Crystal; Space group; Case; Theory; Remark; Result
La6RhCo2; P-31m, no. 162; (11-20)-oriented surface, 13.9 Å thick layer; HISS; -; density of electronic states g(E) within roughly 0.2 eV on either side of the Fermi level 0.789 states/eV per atom
Ca3Pt4Ga2; C2/m, no. 12; (110)-oriented surface, 7.8 Å thick layer; r²SCAN; doubtful; density of electronic states g(E) within roughly 0.2 eV on either side of the Fermi level 0.413 states/eV per atom
BaYPd2Ga2; P-3m1; (11-20) surface, 9.0 Å film; SCAN+rVV10; -; density of electronic states g(E) within roughly 0.2 eV on either side of the Fermi level 0.732 states/eV per atom
Co2Pt; Pnma, no. 62; (100)-oriented surface, 10.3 Å thick layer; HSE; doubtful: the cells may be in different spin or electronic states, so their differences needn't come from the stated change; "density of electronic states g(E) within roughly 0.2 eV on either side of the Fermi level 0.286 states/eV per atom; spin polarization P close to the Fermi level -2.45 %; largest local magnetic moment (spin contribution) 2.384 Bohr magnetons"
CrCo5; -; (100)-oriented film, thickness ≈ 7 Å, indexed as {110} in the underlying cubic cell, Fe substituted for the outermost Co; r²SCAN; doubtful; "density of electronic states g(E) within roughly 0.2 eV on either side of the Fermi level 0.994 states/eV per atom; spin polarization P close to the Fermi level -59.61 %; largest local magnetic moment (spin contribution) 3.064 Bohr magnetons"
BaSrAu4; P6/mmm, no. 191; (11-20)-oriented surface, 4.8 Å thick layer; HSE; -; density of electronic states g(E) within roughly 0.2 eV on either side of the Fermi level 0.231 states/eV per atom
MgLu2Ge2; P4/mbm, no. 127; (100)-oriented surface, 10.6 Å thick layer; HSE; -; density of electronic states g(E) within roughly 0.2 eV on either side of the Fermi level 0.260 states/eV per atom
MgTi; P4/nmm; (101) surface, 16.4 Å film; HSE; -; density of electronic states g(E) within roughly 0.2 eV on either side of the Fermi level 0.369 states/eV per atom
Nb4VGe3; I4/mcm; (101) surface, 11.2 Å film; HSE12s; -; density of electronic states g(E) within roughly 0.2 eV on either side of the Fermi level 0.415 states/eV per atom
Fe3Al5; P4/mmm, no. 123; -; r²SCAN; -; density of electronic states g(E) within roughly 0.2 eV on either side of the Fermi level 0.535 states/eV per atom
TaWS3Se; Cm, no. 8; nanosheet, 1-layer; vdW-DF-cx; -; density of electronic states g(E) within roughly 0.2 eV on either side of the Fermi level 0.482 states/eV per atom
CaTi2Ir3; P4/mmm, no. 123; (101)-oriented surface, 8.7 Å thick layer; r2SCAN+SOC; -; density of electronic states g(E) within roughly 0.2 eV on either side of the Fermi level 0.523 states/eV per atom